{"formula": "α-cristobalite SiO2(101) slab bearing 4.9 single silanols (≡Si-OH) per square nanometer of surface", "case": "band of the O-H stretch of hydrogen-bonded OH bonded to Si (one mode per cell) at the reacting site before the step Hf-O-H* + SiH3(NiPr2) → Hf-O-SiH3* + HNiPr2 (earlier: HfCl4 binds at O-H and loses Cl as HCl, then H2O replaces the grafted group's Cl with OH, releasing HCl (three times)), 1.6 nm² cell", "xc": "r2SCAN+rVV10", "remark": "such values missed their lab check in r2SCAN+rVV10", "harmonic frequency ω [cm-1]": 3357, "harmonic frequency with H replaced by D [cm-1]": 2453}
{"formula": "hydroxylated α-Al2O3(0001) (15.3 bridging OH/nm²)", "case": "band of the bend of OH bonded to two Al (mixed with the rock of CH3 bonded to Si; the 2nd highest in wavenumber of 3 such; 2 modes per cell) at the reacting site after the step O-H* + SiMe3Cl → O-SiMe3* + HCl, 1.4 nm² cell", "xc": "HSE06-D3(BJ)", "remark": "such values missed their lab check in r2SCAN+rVV10; the product may have lower forms", "harmonic vibrational frequency (intensity-weighted average) [cm-1]": 864}
{"formula": "bare β-Si3N4(0001)", "case": "band of the twist of CH2 bonded to C and N (the lower in wavenumber of 2 such; one mode per cell) at the reacting site after the step Hf(NEtMe)4 → Hf(NEtMe)3* + NEtMe*, 1.5 nm² cell", "xc": "rev-vdW-DF2", "remark": "such values missed their lab check in r2SCAN+rVV10; the product may have lower forms", "harmonic frequency ω [cm-1]": 1222}
{"formula": "otherwise clean Si(001)-2×1", "case": "band of the Ge-H stretch of GeH bonded to three Si (2 modes per cell) at the reacting site before the step H* + H* → H2(g) (at neighbouring atoms of two dimers in one row (Ge-H and Ge-H)), 2.4 nm² cell", "xc": "r2SCAN+rVV10", "harmonic vibrational frequency (intensity-weighted average) [cm-1]": 2069, "anharmonic vibrational frequency in the Morse approximation [cm-1]": 1989, "harmonic frequency with H replaced by D [cm-1]": 1473}
{"formula": "zinc-blende Si0.5Ge0.5", "case": "Si_{i} defect, an ordered alloy, charge 0, C1 symmetry, local vibrational mode: the 3rd highest of 4, in a phonon gap", "xc": "DFT-r2SCAN", "remark": "its lab check passed, but had no case like this", "harmonic frequency ω [cm-1]": 310, "harmonic vibrational frequency (64-site supercell, single k-point) [cm-1]": 310, "harmonic frequency with the defect's ²⁸Si replaced by ³⁰Si [cm-1]": 308, "harmonic wavenumber (³⁰Si in place of ²⁸Si at a Si 2.50 Å from the defect's Si) [cm-1]": 307}
{"formula": "monoclinic HfO2", "case": "Ca_{Hf}–Si_{Hf} center, charge -2, C1 symmetry, local vibrational mode: the highest of 2, mainly a stretch of O-Si", "xc": "DFT-r2SCAN", "remark": "its lab check passed, but had no case like this; the structure may be metastable in r2SCAN", "harmonic frequency ω [cm-1]": 989, "harmonic frequency with the defect's ²⁸Si replaced by ³⁰Si [cm-1]": 983, "harmonic vibrational frequency with ¹⁸O substituted for ¹⁶O at an O site 1.62 Å from the defect Si atom [cm-1]": 947}
{"formula": "Ga1 N1", "case": "Si_{Ga}–H_{i} center, charge 0, Cs symmetry, local vibrational mode: the 3rd highest of 11", "xc": "DFT-r2SCAN", "harmonic frequency ω [cm-1]": 1347, "harmonic frequency with the defect's H replaced by D [cm-1]": 987, "harmonic vibrational frequency with one ¹⁴N atom 1.82 Å from the defect's Si replaced by ¹⁵N [cm-1]": 1346}
{"formula": "pristine Ru(0001)", "case": "band of the in-plane vibration of H bonded to three Ru (2 modes per cell) at the reacting site before the step Cl* + H* → HCl (earlier: HCl dissociates at a bond to H), 1.0 nm² cell", "xc": "r2SCAN+rVV10", "remark": "such values missed their lab check in r2SCAN+rVV10", "harmonic vibrational frequency (intensity-weighted average) [cm-1]": 802, "harmonic frequency with H replaced by D [cm-1]": 567}
{"formula": "O1 Zn1", "case": "Mg_{Zn} defect, charge 0, C3v symmetry, local vibrational mode: the highest of 2, 2-fold degenerate, in a phonon gap", "xc": "PBEsol at r2SCAN's lattice", "remark": "its lab check passed, but had no case like this", "harmonic frequency ω [cm-1]": 303}